Calculated properties

Task: estimate the PBEsol result for AgBr<sub>4</sub>Cs<sub>5</sub> in I4/mmm.
Answer: elastic Debye temperature 105.8 K

Q: What does GFN1-xTB (tight binding) give for Si<sub>5</sub>Sn in P2/m?
A: The elastic Debye temperature is 403.2 K.

Q: What does PBEsol give for CuGaMgSe<sub>3</sub> in Cm?
A: The elastic Debye temperature is 250.9 K.

Q: What does PBEsol give for ordered Hg<sub>0.25</sub>Zn<sub>0.75</sub>S<sub>0.75</sub>Se<sub>0.25</sub> in R3m?
A: The elastic Debye temperature is 263.5 K.